Y2SbO5 (space group P21/c) by r2SCAN+rVV10 => density 5.78 g/cm³, energy above competing phases 111 meV/atom, cohesive energy 6.25 eV/atom